[HSE06@PBE] MgZnO2 (Pm), +2% biaxial strain in the (010) plane: computed band gap = 3.38 eV; vs measured: Mg0.5Zn0.5O (alloy): band gap = 4.5 eV (film)
[RPBE] TaMnNiAl (F-43m, #216): computed band gap = 0.00 eV
[PBE] Hf3TiO8 (Pmm2, #25): computed band gap = 2.79 eV
[PBEsol+D3(BJ)] B2NP (Cm, #8): computed band gap = 0.00 eV
[GW (G0W0 from PBE)] Zr3HfO8 (P4/mmm, #123), at p = 6 GPa: computed band gap = 4.85 eV
[PBE] Bi2ScAlO6 (P4/mmm, #123), at p = 10 GPa: computed band gap = 1.15 eV
[PBE0@PBE] In2GaAlN4 (I-4, #82), +1.5% biaxial strain parallel to (001): computed band gap = 2.51 eV
[HSE06@PBE] PTaBr8 (P2/m, #10): computed band gap = 1.01 eV
[PBEsol] Nb2W5 (C2/m), -1.5% biaxial strain in the (010) plane, other dimensions held: computed band gap = 0.00 eV
[GW (G0W0 from PBE)] AlBN2 (Pmma, #51): computed band gap = 3.67 eV
[vdW-DF-cx] GaB3N2As2 (Pmm2), on the lattice of GaB3N2P2: computed band gap = 0.15 eV
[LDA] Al4AsSb3 (Cmmm), at 2 GPa: computed band gap = 0.00 eV
[LDA] Mo2CrN3 (Cmc21, #36), ε_biax = +2.4% in the (001) plane, all other strains zero: computed band gap = 0.00 eV
[PBEsol0] CdHg2ZnS4 (Cm), +4.5% shear strain between [010] and [100]: computed band gap = 1.81 eV
[AM05] Ge2Si3 (R-3m): computed band gap = 0.34 eV
[RPBE] RuNiCl6, sheet, biaxial strain ε∥ = -0.5%: computed band gap = 0.43 eV